Simulation summary

Within r2SCAN with independent particles and G0W0's gap, at 1550 nm, LiNbO2 (P63/mmc) (gap: G0W0, wavelength: 1550, thickness: 500) is found to have a sub-direct-gap refractive index n(1550 nm) of 2.81 and a double refraction at 1550 nm (if that is longer than the direct-gap wavelength) of 0.984.

Within r2SCAN with independent particles and r2SCANh's gap, at 1550 nm, Nb6ScLaO12 (P-31m, trigonal) (gap: own, wavelength: 1550, thickness: 500) is found to have a sub-direct-gap refractive index n(1550 nm) of 2.90 and a double refraction at 1550 nm (if that is longer than the direct-gap wavelength) of 0.858.